| compound | case | theory | residual Hf vacancy count | residual O vacancy count | number of displaced atoms remaining (interstitial, off-site or antisite) | number of atoms that replaced another atom of the same element | final PKA displacement [angstrom] |
|---|---|---|---|---|---|---|---|
| HfO2 (hafnium oxide) | knocked-on hafnium atom, baddeleyite-type P2_1/c (a < b < c, β = 99°), 7-fold coordinated by O, 192 atoms, T = 0 K, PKA direction ~3° from a bond line, aimed toward the bonded atom, 3° from the direction toward a bonded neighbour, 112° from c, passing 0.2 Å from the O atom 2.0 Å ahead, one run at E_PKA = 51.4 eV | r²SCAN molecular dynamics | 2 | 0.00 | 6 | 1 | 2.4 |